Task: estimate the r2SCAN result for Cu2Cr3TiSe8 [R-3m].
Answer: V_zz(Cu) -0.58 ×10²¹ V/m², EFG asymmetry parameter η at the Cu site 0.00, magnitude of the Cu quadrupole coupling constant 3.06 MHz, position of the highest-frequency peak in the copper NQR spectrum 1.53 MHz, V_zz(Cr) 1.23 ×10²¹ V/m² and EFG asymmetry parameter η at the Cr site 0.15

Task: estimate the r2SCAN+U result for CaCr2HfO6 [R3].
Answer: E_form -3.00 eV/atom

Task: estimate the r2SCAN+rVV10 result for Zr3TeBr7 [No. 156].
Answer: valence-band separation E_v1 − E_v2 within the VBM spin channel 0.00 eV

Task: estimate the r2SCAN result for HfIr2Zn [No. 225].
Answer: unscreened free-electron (Drude) plasma energy 2.41 eV, first (lowest) plasmon energy 15.28 eV, plasmonic figure of merit −ε′/ε″ at 633 nm 0.29, percentage of solar radiation absorbed by an opaque slab 43 %, T_lum (film thickness 10 nm) 29 % and interband ε_2 averaged over 800–2500 nm 42

Q: What does r2SCAN give for the Mössbauer hyperfine parameters of 121Sb in Mn2Sb3Te [No. 6]?
A: The mean isomer shift δ with respect to InSb is -1.17 mm/s.

Task: estimate the r2SCAN result for Fe2Ge [No. 189].
Answer: volume-normalised absorption cross-section of a small spherical particle in water over 400–700 nm 18 μm²/μm³ and volume-normalised absorption cross-section of a small spherical particle in water over 700–1350 nm 3.6 μm²/μm³

Q: What does r2SCAN+rVV10 give for C8H12Cl3N5Os [No. 15]?
A: The electron effective mass at 2° from [10−1] is 1.9 m_0 and the electron effective mass at 10° from [101] is 39 m_0.

Task: estimate the r2SCAN result for Sc3Hf2NbN6 [No. 12].
Answer: interband contribution to ε_2 at 3 eV 2.1 and interband contribution to ε_2 at 5 eV 5.6

Q: What does r2SCAN give for Yb3Co [Pnma]?
A: The E_form is 0.05 eV/atom.

Q: What does r2SCAN give for BaCu3Zn2 [No. 191]?
A: The interband contribution to ε_2 at 0.5 eV is 45, the interband contribution to ε_2 at 0.75 eV is 35, the interband contribution to ε_2 at 1 eV is 36, the interband contribution to ε_2 at 1.25 eV is 29, the interband contribution to ε_2 at 1.5 eV is 21 and the interband contribution to ε_2 at 2 eV is 8.1.

Q: What does r2SCAN give for Ca3Ni7Pt2 [No. 166]?
A: The E_form is -0.26 eV/atom.

Q: What does r2SCAN+U give for Ra3TiNb2O9 [No. 12]?
A: The magnetic moment is 0.00 Bohr magnetons per atom.